Computed values

| Crystal | Symmetry | Case | experimental value | Theory | Remark | K0 [GPa] |
|---|---|---|---|---|---|---|
| HfSc₅Ru₈In₂ | P2/m | - | - | DFT-PBEsol | - | 172 |
| Hf₅MoNi₄ | P4/mmm | - | - | DFT-PBEsol | - | 164 |
| TaW₄ZrN₆ | P6̄m2 | - | - | MACE-MPA-0 (machine-learned potential) | - | 349 |
| InSb | R3̄m | - | InSb (zincblende, F-43m): bulk modulus 47 GPa | PET-MAD-S 1.6 (machine-learned potential) | - | 51 |
| Co₄PdNi | Cm | - | - | EAM (force field) | - | 171 |
| Ta₆WPd | I4/mmm | - | - | HISS | - | 232 |
| MnSnCl6 | P312 | - | - | DFT-r2SCAN | not the ground state | 38 |
| wurtzite ZnTe | P6₃mc | - | ZnTe (zincblende, F-43m): bulk modulus 51 GPa | PET-MAD-S 1.6 (machine-learned potential) | - | 47 |
| Co₅Ni₂Si₂Ge₂ | P3m1 | - | - | PET-OMat-S (machine-learned potential) | - | 174 |
| V₇Co | Im3̄m | - | - | PET-OMat-S (machine-learned potential) | - | 186 |
| Ca₂MgAg₄Al₃ | P4̄m2 | - | - | DFT-HSE06 | - | 57 |
| InGaBi2 | I-42d | - | - | PET-OMAD-S (machine-learned potential) | - | 37 |
| Al₄As₃Sb | P4̄m2 | - | - | DFT-PBEsol | - | 67 |
| Zn₂Hg₂SSe₃ | R3m | - | - | PET-MAD-S 1.6 (machine-learned potential) | - | 55 |
| Li₆AsBi | P6̄m2 | - | - | PET-OMat-S+D3(BJ) (machine-learned potential) | - | 33 |
| NaLuAg2Cl6 | R3 | at 6 GPa | - | DFT-PBEsol | - | 59 |
| Ba₄AgAu₂Bi | R3̄m | - | - | PET-OMat-S (machine-learned potential) | - | 24 |
| TaSn2S6 | R-3 | - | - | rVV10 | - | 37 |
| Sc₈TiP₆ | R3̄ | pressure: 1.5 GPa | - | PET-OMAD-S (machine-learned potential) | - | 77 |
| TiRuRhTl | F-43m | on the lattice of TiRuRhAl | - | DFT-r2SCAN | - | 369 |
| Ir₂Pt₂Cu₃ | C2/m | - | - | PET-OMat-S (machine-learned potential) | - | 206 |
| VAg₂ | Immm | - | - | DFT-r2SCAN | not the ground state; doubtful | 143 |
| PtZn₇Ni | Fmm2 | in the PtZn₇Ag lattice | - | DFT-PBEsol | - | 88 |
| Mn₂AgAl₃ | P4/mmm | - | - | DFT-PBEsol | - | 129 |